Simulation summary

Se2I (#12); r2SCAN+D3(BJ); volume 31.5 Å³/atom
monoclinic HfO2 (#14), +2% axial strain in the [001] direction; mBJ; theoretical band gap 5.78 eV [expt.: unstrained HfO2 (monoclinic, P21/c): band gap = 5.8 eV]